With WC, we obtain for a (110) film of W2PtPd3 (about 9 Å thick (on the ordered crystal's own axes)) a calculated VBM–CBM gap of 0.0 eV.
Calculations on hexagonal Nb-Pd-Al compound Nb3Pd2Al3 (space group No. 189) with DFT-r2SCAN yield a mean atomic volume of 17 A^3/atom.